Calculated properties

- tungsten disilicide (WSi2), (4 3 -1) surface plane, C11b structure, unreconstructed step vicinal to (110), PBEsol rank-2 edge termination at midway chemical potentials, lowest coordination on Si (5 neighbours), nonstoichiometry +1 Si per period vs. bulk and terraces: RPBE on rescaled PBEsol geometries (remark: not checked against measurements) γ_surf (chemical potentials midway between the pure elements' limits) 2.21 J/m²
- wurtzite gallium nitride in P63mc, no. 186, Ca_Ga–Fe_Ga pair, net charge +1, electron spin 5/2, roughly Cs local symmetry: PBEsol on HSE06 geometries (remark: the ground state is unsure; not a gapped ground state in this method) total spin population on the Ca atoms 0.04 electrons, total spin population on the Fe atoms 3.12 electrons, total spin population on the Ga atoms 0.17 electrons, total spin population on the N atoms 1.68 electrons
- amorphous Ga-Zn oxide (Ga:Zn = 5:1), Ga atom (neighbours O at 1.83, 1.83, 1.84 and 1.85 Å; nearest metal Ga at 3.03 Å; 2.19 Å from the defect) at an O vacancy (charge +2; the missing O was bonded to 3 Ga; nearest metals Ga at 2.0 Å, Ga at 2.2 Å, Ga at 2.2 Å, Ga at 3.1 Å and Ga at 3.6 Å): DFT (r2SCAN) (remark: not checked against measurements; a learned potential made the glass; without the cell's charged background, about 0.2 eV higher per unit of positive charge; with the core hole its sign may differ) initial-state contribution to the Ga 1s binding energy shift from the average over Ga atoms in the defect-free film 0.55 eV, Ga 1s binding energy shift in the initial-state approximation, relative to the same atom without the defect 0.81 eV
- TS for gas-phase protolytic ligand exchange between PtF6 and (CH3)3CNH2 forming Pt((CH3)3CNH)F5 with release of HF, along the triplet reaction path: ωB97X-D3(BJ) modulus of the imaginary frequency ω‡ 220 cm⁻¹, total Hirshfeld charge of the reactant 1 fragment -0.37 e, excess of spin-up over spin-down electrons on the first reactant's atoms 1.06
- niobium diboride (NbB2) in P6/mmm, no. 191, vacancy-mediated migration of palladium, substitutional on the Nb site, paired with V_Nb: PBEsol on r2SCAN geometries (remark: not checked against measurements; an upper bound; activation energies built on it missed their lab check) in-plane migration barrier, (001) plane 5.21 eV, upper bound on the 3D migration barrier 8.18 eV, energy of the highest solute–vacancy exchange transition state above the lowest-energy solute–vacancy pair 0.74 eV
- H2* + F* → HF* + H* over Ru(0001) at an F precoverage of 11.8 per nm², in-plane cell area 1.02 nm²: harmonic transition-state theory on optB88-vdW//rev-vdW-DF2 (remark: the same calculation in rev-vdW-DF2 missed its lab check on clean surfaces' barriers; an adsorbed state may be short-lived) log10(k_rev/s⁻¹) at 300 °C, per site at unit coverages -2.1
- (100) face of silicon, 2×1 reconstructed and covered with one hydrogen per dimer atom, after gaining 5.1 HCl units per square nanometer, recoil ejection of H from the surface, H bonded to 1 surface Si atom and 1.55 Å lower than the highest atom, initial velocity along the outward normal, 1.18 nm² supercell, T = 0 K: DFT (r2SCAN) length of the H-Si bond anchoring it to the surface prior to recoil 1.48 Å, q(H) of the kicked atom (Bader partitioning, before recoil) -0.62 e
- Al2O3 on Al0.25Ga0.75N(0001), O vacancy (charge +2; 3.6 Å into the amorphous Al2O3 from the interface at the Ga face (0001) of Al0.25Ga0.75N; nearest its centre are Al at 2.1 Å, O at 2.2 Å and Al at 2.2 Å) in a stack: PBEsol on HSE06 geometries (remark: atoms' shifts narrowly missed their lab check; one small model of the interface; the glass has partly ordered; includes a wider rearrangement of the stack) initial-state shift in the 2p binding energy of one aluminum atom caused by the defect centered 2.1 Å away 0.53 eV, initial-state shift in the 1s binding energy of one oxygen atom caused by the defect centered 2.2 Å away 1.17 eV, initial-state shift in the 2p binding energy of one aluminum atom caused by the defect centered 2.2 Å away 1.24 eV, initial-state shift in the 1s binding energy of one oxygen atom caused by the defect centered 2.3 Å away 0.73 eV, initial-state shift in the 1s binding energy of one oxygen atom caused by the defect centered 2.4 Å away 1.23 eV, initial-state shift in the 1s binding energy of one oxygen atom caused by the defect centered 2.5 Å away 0.59 eV
- amorphous In-Ga-Zn oxide (In:Ga:Zn = 2:3:1), H atom (neighbours Ga at 1.54 Å (which has 3 O); nearest O at 2.64 and 2.77 Å) at an O vacancy with one H 2.3 Å away (charge 0; as H on metal; the missing O was bonded to 2 Ga and 1 Zn; the metals nearest to the vacant site are Ga at 1.6 Å, Zn at 2.6 Å, Ga at 2.9 Å, Zn at 3.4 Å and Ga at 3.4 Å): DFT (r2SCAN) (remark: a learned potential made the glass; this form is never the stable one in HSE06) s-orbital spin population in the atom's PAW sphere 0.009 electrons
- monoclinic HfO2 in P21/c, C on O's site next to a vacancy of O, on the O site with 4 Hf neighbours at a mean 2.20 Å and the O site with 4 Hf neighbours at a mean 2.20 Å, net spin 1 μB at charge -1 and 0 μB at charge -2, in a metastable form at charge -1: HISS (remark: the host also self-traps holes; such values missed their lab check) emission linewidth at 0 K for hole capture by the -2 charge state 0.48 eV
- AlH3(N(CH3)3) adsorbed on Rh(111) precovered with 1.3 hfac per nm², 1.57 nm² cell, hfac: hexafluoroacetylacetonate: rev-vdW-DF2 (remark: this method missed its lab check on clean surfaces; it may split as it lands) adsorption energy, with more negative values meaning stronger binding -4.63 eV
- polar orthorhombic (Pca21) HfO2 with Ce on 12.5% of the cation sites, (001) epitaxial film, -2% biaxial strain, alloy modeled by one Hf28Ce4O64 SQS: r2SCAN+rVV10 (remark: not checked against measurements) a lattice parameter 5.167 Å, lattice constant b 4.971 Å, lattice parameter c 5.179 Å
- gaseous CH3NOSi (SMILES O=C=N[SiH3]), from the crystal with space group Pnma, 4 formula units per primitive cell: rev-vdW-DF2 lowest harmonic frequency 20 cm⁻¹
- amorphous In-Ga oxide (In:Ga = 1:5), O atom (bonded to 2 Ga; 3.57 Å from the defect) at interstitial H (charge +1; as a hydroxyl; nearest metals Ga at 2.5 Å, In at 2.6 Å, Ga at 2.6 Å, Ga at 2.7 Å and In at 2.8 Å): DFT (r2SCAN) (remark: not checked against measurements; a learned potential made the glass; without the cell's charged background, about 0.2 eV higher per unit of positive charge; with the core hole its sign may differ) initial-state contribution to the O 1s binding energy shift from the average over O atoms in the defect-free film 0.20 eV, O 1s binding energy shift in the initial-state approximation, relative to the same atom without the defect 0.01 eV
- rutile germania, substitutional vanadium on the germanium site, charge 0, spin 1/2, about D2h symmetry, nucleus: Ge with 6 O at 1.87 to 1.91 Å, 3.44 Å from the atom with the most spin, mean of 4 alike: DD-PBE0 on HSE06 geometries ⁷³Ge NQCC (eQV_zz/h) 17.6 MHz, atomic spin population (Voronoi partitioning) 0.000 electrons
- V_Ga near the interface of pseudomorphic Al0.25Ga0.75N on GaN(0001), 3.5 Å inside Al0.25Ga0.75N, measured from interface 2 with the N-polar (000-1) face of GaN, bonded to 4 N: DFT (r2SCAN) (remark: one site in one model; one charge is only metastable; the defect moves or rebonds away from this site; includes a wider rearrangement of the stack; the same calculation in HSE06 missed its lab check) E_t − E_v (+4/+3), GaN -0.50 eV, E_t − E_v (+3/0), GaN -0.05 eV
- Nb4N3 in I4/mmm, no. 139, vacancy-mediated migration of lanthanum, Nb-substitutional, in a pair with V_Nb, rich limits at Δμ_i = 0 or zero vacancy formation energy, whichever is reached first, without other compounds: DFT (r2SCAN) (remark: this method missed its lab check; diffusion in real samples may be far faster) activation energy of diffusion with equilibrium vacancies, Nb-rich 4.86 eV, activation energy of diffusion with equilibrium vacancies, N-rich 3.23 eV
- a shorted capacitor of polar (Pca21) HfO2 (001) between Ti-ended TiN(111) electrodes, 8 cation planes thick, rock-salt TiN strained to fit the film, abrupt single-domain model, polarization counted from cubic fluorite, with 1/2 O removed for each outermost cation at its top interface, polarized toward the top interface: LDA on r2SCAN+rVV10 geometries (remark: the same calculation in HSE06 missed its lab check; electrons in the film probably pin an interface's barrier) n-type Schottky barrier with polarisation pointing away from the interface 0.79 eV, Φ_n (P pointing toward the interface) 0.34 eV, hole injection barrier at the electrode from which the polarization points away 3.47 eV, E_F − E_V at the interface that the polarisation points towards 3.92 eV
- wurtzite ZnO in P63mc, Fe on Zn's site, net spin 5 μB at charge +1 and 4 μB at charge 0: hybrid DFT (HSE06) configuration coordinate displacement ΔQ for the +1/0 transition 1.40 amu^½ Å, maximum displacement of any atom between the q = +1 and q = 0 geometries 0.12 Å
- the first transition state in the aqueous cleavage of the Mo-O bond of MoO2(OH)-OMoO2OH (a cluster model of MoO3) by H3PO4, 1 further explicit water, etchant at 1 mol/L, a path on which the metal first binds the new group; at this point: Mo-O forms: ωB97M-V/SMD//B3LYP-D4 Wiberg bond order between the central Mo and the leaving O 0.76, partial charge on the central Mo from IAO population analysis 1.95 e, IAO partial charge of the leaving oxygen atom -0.79 e, Wiberg bond order of the Mo–O bond being formed 0.04
- SiO2/Si(110), O atom (bonded to 2 Si at 1.61 to 1.62 Å with an angle of 141°; 2.0 Å from the defect's centre; 1.8 Å into the amorphous SiO2 from the interface) at a Si dangling bond (backed by two O and one Si) with added F (charge 0; 1.7 Å into the amorphous SiO2 from the interface) in a stack: PBEsol ΔSCF on HSE06 geometries (remark: atoms' shifts narrowly missed their lab check; one small model of the interface) O 1s chemical shift from the average binding energy in the bulk-like region of the amorphous SiO2 in the absence of the defect -0.44 eV, O 1s binding energy shift due to initial-state effects, relative to the line averaged over the interior of the amorphous SiO2 before the defect is introduced 0.12 eV, screening contribution to the O 1s binding-energy shift with respect to the average inside the a-SiO2 without the defect -0.56 eV
- breaking of the In-O bond in a cluster model of In2O3, In(OH)2(H2O)-OIn(OH)2(H2O), on reaction with OH⁻ in the aqueous phase, reactants plus 3 explicit H2O, etchant conc. 1 M, hydrolysis route: ωB97M-V/SMD//B3LYP-D4 (remark: this method missed its lab check; includes the metal's uptake of water; the metal may hold too few waters; forms with a further bridge, which can be much lower, were left out) ΔG of the reactant complex vs. separated reactants (25 °C) -68.8 kJ/mol, G(product complex) − G(separated reactants) at 25 °C -44.2 kJ/mol
- ZrN(100)-supported Bi_5 cluster (bare support), no reaction with the surface: DFT-PBEsol (remark: the same calculation in r2SCAN+rVV10 missed its lab check; the program warned about an electronic state; the flat form isn't level) energy of the non-flat (heaped or upright) geometry referenced to the flat-lying geometry -0.12 eV
- gaseous Ir(MeCp)(CO)2, name: dicarbonyl(methylcyclopentadienyl)iridium: binary-encounter-Bethe (BEB) theory on G0W0 levels//ωB97X-D3(BJ) (remark: not checked against measurements) total electron impact ionisation cross-section at 50 eV 25.7 Å², total electron impact ionisation cross-section at 70 eV 27.3 Å², total electron impact ionisation cross-section at 100 eV 26.8 Å², total electron impact ionisation cross-section at 200 eV 21.6 Å², total electron impact ionisation cross-section at 500 eV 12.9 Å², total electron impact ionisation cross-section at 1000 eV 7.87 Å²
- amorphous In-Ga-Zn-O (In:Ga:Zn = 1:1:4), O atom (bonded to 2 In and 2 Zn; 2.98 Å from the defect) at an O vacancy holding two H (charge +2; as one H on metal and a hydroxyl; the missing O was bonded to 2 In and 2 Zn; nearest metals In at 1.9 Å, Zn at 2.1 Å, Zn at 2.2 Å, Ga at 3.1 Å and In at 3.2 Å): DFT (r2SCAN) (remark: such values missed their lab check; a learned potential made the glass) oxygen-17 quadrupolar coupling C_Q -3.64 MHz, electric-field-gradient (EFG) asymmetry η 0.64
- 4H-SiC in P63mc, C on Si's site next to Ga on Si's site, in its lowest form at each charge: DD-r2SCAN (remark: its two charges lie on unlike sites or axes; not checked against measurements) E(0/-1) - E_VBM 0.67 eV, pressure coefficient of the energy separation from the VBM up to the (0/-1) level 0 meV/GPa, d[E_C − ε(0/-1)]/dP 3 meV/GPa
- zb-GaN:Li,P with Li on 8.33% and P on 8.33% of cation sites, σ = 0, single SQS configuration, Ga40Li4P4N48: DFT-PBEsol (remark: not checked against measurements) a lattice parameter 4.462 Å
- ordered Hf0.5Zr0.5O2 in Pc, no. 7, La_Hf–Ta_Hf pair, polar orthorhombic phase, Hf and Zr in alternate (001) planes, charge -2, atom: O with 1 Ta at 2.06 Å, 2 Zr at 2.09 to 2.33 Å, 1 La at 2.29 Å and 2 O at 2.36 to 2.40 Å, 2.1 Å from the defect: DFT (r2SCAN) (remark: the ground state's spin is unsure) ground-state q_Bader(O) -1.31 e, defect-induced change in the Bader charge on oxygen 0.01 e
- hydroxylated α-cristobalite SiO2(101) (single silanols, 4.9 OH/nm²), Pd atom (in a molecule with no bond to the surface; bonded to 4 O) of intact adsorbed Pd(acac)2, surface concentration Γ = 0.61 nm⁻²: HSE06 ΔSCF on r2SCAN+rVV10 geometries (remark: its lab check passed, but had no case like this; its calibration, in a metal, may not carry over; less sure for a transition metal in a compound) E_B(Pd 3d5/2) (adsorbate-free surface E_vac = 0, calibrated to one experimental line) 344.49 eV
- clean Co(0001), Cl atom (in Cl4W; bonded to W, and to Co of the surface; one of 3 alike) of the adsorbed product of the step WCl5 → WCl4* + Cl*, surface concentration Γ = 1.19 nm⁻²: PBEsol ΔSCF on r2SCAN+rVV10 geometries (remark: not checked against measurements; the program warned about the relaxation's electronic state; the product may have lower forms) BE(Cl 2p3/2) + Φ(adsorbate-free surface) − BE(Cl 2p3/2, Cl bonded to H in HCl gas) -3.53 eV
- Zn at the Σ5 (001) twist grain boundary in fcc Ir, one solute atom per 0.74 nm²: RPBE (remark: only its sign in r2SCAN was checked against measurements) change in Griffith work of interfacial separation per solute atom (Rice-Wang, negative if embrittling), solute kept at the site where cleavage finds it -0.48 eV
- polar Pca2₁ HfO2 with cation-site fractions of 3.12% Ca and 6.25% Ta, σ = 0, single SQS configuration, Hf29Ta2CaO64: r2SCAN+rVV10 cell volume divided by the number of cation sites 33.11 Å^3, mean polar displacement of the anions from their fluorite sites 0.287 Å